DFT results

Formula & Case & Method & Remark & Result \\
\hline
reaction Ru(chd)(CO)3* → Ru(CO)3* + chd* on Ru(10-11) & chd: 1,3-cyclohexadiene & rev-vdW-DF2 & the saddle has no imaginary mode on a rigid slab; the barrier may be too low, as DFT didn't follow the whole path; an earlier saddle may be higher & Ru-C bond length in the transition state (breaking bond) 2.75 Å; net Bader charge on the adsorbate in the activated complex -1.18 e; change in forward activation energy on including zero-point energy -0.01 eV \\
the reaction Ru(cyclo[CH2CHCHCHCHCH])* → Ru* + cyclo[CH2CHCHCHCHCH]* on Ru/Si-terminated CsCl-type RuSi(110) & - & rev-vdW-DF2 & a much lower path may exist; DFT didn't follow the whole path & Ru-C bond length in the transition state (breaking bond) 2.33 Å; TS imaginary mode frequency with a frozen slab (absolute value) 36 cm-1; net Bader charge on the adsorbate in the activated complex -1.09 e; change in forward activation energy on including zero-point energy -0.07 eV \\
elementary step Ru(CH3C(O)CC(CH3)O)_ad → Ru_ad + CH3C(O)CC(CH3)O_ad on aluminum-terminated RuAl(100) & - & rev-vdW-DF2 & - & Ru-C bond length in the transition state (breaking bond) 2.78 Å; TS imaginary mode frequency with a frozen slab (absolute value) 86 cm-1; net Bader charge on the adsorbate in the activated complex -3.67 e; change in forward activation energy on including zero-point energy -0.02 eV \\